Calculations on Ba2PdInO6 (space group Fm-3m) with r²SCAN yield a free-carrier plasma frequency of 1.34 eV, an RMS Fermi velocity of 1.29 ×10⁵ m/s, a resistivity–mean free path product (ρλ) of 37.0 ×10⁻¹⁶ Ω m² and a current spin polarisation P of -100 %.